Simulation summary

r2SCAN+rVV10 run on Ir(111) on NaTaO3(001) (orthorhombic perovskite structure) finished: spacing = 1.98 Å
r2SCAN+rVV10 run on Cu(001)/orthorhombic perovskite-type LaInO₃(010) interface finished: spacing = 1.56 Å
r2SCAN+rVV10 run on Cu(001)/TiO₂(100) (rutile type) interface finished: spacing = 1.80 Å
r2SCAN+rVV10 run on In(101) on Ta2O5(100) (B-type pentoxide structure) finished: spacing = 2.45 Å
r2SCAN+rVV10 run on Sb(0001)/lithium metasilicate-type Li₂SiO₃(100) interface finished: spacing = 3.12 Å
r2SCAN+rVV10 run on Hf(0001)/HfO₂(100) (polar orthorhombic hafnia type) interface finished: spacing = 1.41 Å
r2SCAN+rVV10 run on CuPd(110)/HfO₂(001) (tetragonal zirconia type) interface finished: spacing = 1.97 Å
r2SCAN+rVV10 run on Cr(110)/Ca-terminated orthorhombic perovskite-type CaSnO₃(010) interface finished: spacing = 1.33 Å